Calculated properties

formula, system, functional, mean Ge-host bond distance (Ge in the 6th atomic layer) [Å], mean length of the Ge atom's bonds to the host (in the ninth atomic layer) [Å]
adsorbate-free Si(001)-(2×1) strained biaxially by +1.5% in the surface plane, "neutral Ge atom on Si's site, A = 2.44 nm² per surface cell", r2SCAN+rVV10, 2.40, 2.40